Task: estimate the r2SCAN meta-GGA result for BaAl2TiO6 in I-42m.
Answer: formation energy per atom -3.01 eV atom⁻¹

Q: What does r2SCAN meta-GGA give for Ca2IrInO6 in C2/m?
A: The mean In-site bond distance (CN = 6) is 2.147 angstrom.

Task: estimate the PET-OMat-S (machine-learned potential) result for AlPtTcTi in #216.
Answer: minimum optical phonon frequency ω_min at the Γ point (imaginary modes negative) 188.8 1/cm

Task: estimate the GGA-PBEsol result for Al3As3Ga4Sb4 in #44.
Answer: minimum optical phonon frequency ω_min at the Γ point (imaginary modes negative) 38.87 1/cm